DFT results

* ZrMn6Al3As3 (P-6m2, #187), (0001)-plane biaxial strain: +4.5%: DFT (PBE) net spin moment 0.93 μ_B/atom
* MnRhNiSn (F-43m, #216): DFT (LDA) net spin moment 1.02 μ_B/atom; vs experimental value: MnRhNiSn (L2_1 Heusler, Fm-3m): saturation moment per atom 1.01 μB
* RuCoNi2 (F-43m, #216), in the MnCoNi2 lattice: LDA (VWN) net spin moment 0.55 μ_B/atom
* PdCo5 (P-6m2), +2.4% biaxial strain in the (11-20) plane, other dimensions held: DFT (PBE) net spin moment 1.46 μ_B/atom
* RuBi2FeO6 (C2/m, #12): DFT (PBEsol) net spin moment 0.45 μ_B/atom
* CoRu (Pm-3m, #221): DFT (r2SCAN) net spin moment 2.07 μ_B/atom
* GdNi4Si2 (P42/mnm, #136): PBE+U net spin moment 1.05 μ_B/atom
* BiRuFe2O6 (R3, #146): AM05 net spin moment 0.10 μ_B/atom